TiTa2 in I4/mmm, no. 139 by N12 -> calculated electronic band gap 0.00 eV
MgLa2Al in Fm-3m, no. 225, at the lattice parameters of MgY2Al by GGA-PBEsol -> calculated electronic band gap 0.00 eV
SrSbN in P21/m, no. 11 by HSE -> calculated electronic band gap 0.00 eV
ordered Sc0.75In0.25N in Pmmm, no. 47, (010) biaxial strain, ε = -2.4% by GGA-PBEsol -> calculated electronic band gap 0.64 eV
XeF2 in I4/mmm, at 4 GPa by DSH+SOC -> calculated electronic band gap 5.88 eV
ordered Ga0.5Al0.5N in Pmmn, no. 59, (100) biaxial strain, ε = -3% by MN12-SX -> calculated electronic band gap 4.05 eV
MgHgC4N4S4 in I-4, no. 82, at the lattice parameters of CdHgC4N4S4 by HSE -> calculated electronic band gap 3.54 eV
ordered Al0.5Ga1.5Te3 in P1, no. 1 by HSE -> calculated electronic band gap 0.97 eV
Ti4Ta4SiGe3 in Amm2, no. 38 by HSE03 -> calculated electronic band gap 0.00 eV
ordered In0.25Ga0.75As in R3m, no. 160 by HSE -> calculated electronic band gap 0.74 eV; vs observed: In0.25Ga0.75As (alloy, F-43m): band gap 1.18 eV (film, strained on GaAs, optical measurement)
GaAl4P2As3 in Imm2, no. 44 by HSE -> calculated electronic band gap 2.10 eV
NbVO5 in P4/nmm, no. 129, under 3 GPa by PBEsol+U -> calculated electronic band gap 1.82 eV